{"formula": "substitutional aluminum (Al_Zr) near the interface in an amorphous ZrO2-on-Al2O3 stack, both layers amorphous", "case": "d = 0.7 Å from interface 1 into a-ZrO2, local coordination 7 × O", "xc": "DFT-r2SCAN", "remark": "one site in one model; a metastable level in HSE06; includes a wider rearrangement of the stack; involves a charge at which the stack's own anions bond to each other; not converged with the cell's size; the same calculation in HSE06 missed its lab check", "trap energy ET − EV for the +1/0 transition, with respect to the a-ZrO2 valence band [eV]": 1.00}